We ran PBE+D3(BJ) on SbB7N8 [Cm] and found that its mean distance between the antimony site and the 3 closest atoms is 2.106 Å.